the study of a defect in HSE06 (with r²SCAN's lattice and size correction) gives interstitial H in MoO3 (Cc) an interstitial hydrogen's donor level below the conduction-band bottom, by HSE06 of 1.02 eV, a defect's acceptor level by HSE06, above the valence-band top of 3.89 eV, a defect's deepest level by HSE06, from the nearer band edge of 1.02 eV and a formation energy of interstitial H⁺ at the valence-band top, from H2 gas, by HSE06 of -2.95 eV. the study of a defect in HSE06 (with r²SCAN's lattice and size correction) gives H_i in Sn2TiO6 (Pbcn) an interstitial hydrogen's donor level below the conduction-band bottom, by HSE06 of 0.56 eV, a defect's deepest level by HSE06, from the nearer band edge of 0.56 eV and a formation energy of interstitial H⁺ at the valence-band top, from H2 gas, by HSE06 of -2.62 eV. the study of a defect in HSE06 (on r²SCAN's structures) predicts that interstitial H in LaInTi2Sb2O12 (P2/c) has an interstitial hydrogen's donor level below the conduction-band bottom, by HSE06 of 0.56 eV and a defect's deepest level by HSE06, from the nearer band edge of 0.56 eV. the study of a defect in HSE06 (on r²SCAN+rVV10's structures) predicts that H_i in O3-ScNaO2 has an interstitial hydrogen's donor level below the conduction-band bottom, by HSE06 of 1.57 eV, a defect's acceptor level by HSE06, above the valence-band top of 4.26 eV and a defect's deepest level by HSE06, from the nearer band edge of 1.57 eV. the study of a defect in HSE06 (on r²SCAN's structures) predicts that H_i in TlOCN (Ima2) has an interstitial hydrogen's donor level below the conduction-band bottom, by HSE06 of 1.14 eV, a defect's acceptor level by HSE06, above the valence-band top of 2.27 eV and a defect's deepest level by HSE06, from the nearer band edge of 1.14 eV.